We ran PBEsol+DMFT on Zr5MoN6 (P-6m2) and found that its calculated band gap is 0.00 eV. When ilmenite-type calcium metaplumbate is calculated with PBE0, the calculated band gap is 3.66 eV. When YHSSe (P21/m, No. 11) is calculated with RS-DDH, the calculated band gap is 2.83 eV. We ran GW (G₀W₀@r2SCAN) on tolovkite (IrSbS) (P213, No. 198) and found that its calculated band gap is 1.81 eV.